Computed values

Nb3Fe3Al2 [R-3m], element: Fe, temperature: 1200, vacancies: 2
functional: PET-OMat, by classical dynamics
remark: an upper limit
log10 Fe self-diffusivity (or upper limit) in MD simulations with a universal machine-learned force field at T = 1200 K and 2% Fe-site vacancy concentration: -8.27 cm²/s